According to DFT-HSE06, a sheet of ZrTiSnSe6 (+2.4% equibiaxial in-plane strain) has a calculated energy band gap of 1.08 eV. At the PBEsol+D3 level, In4Ga4SSe7 (space group P3m1, trigonal) (+1.5% biaxial strain in (0001), no Poisson relaxation) shows a calculated energy band gap of 0.27 eV.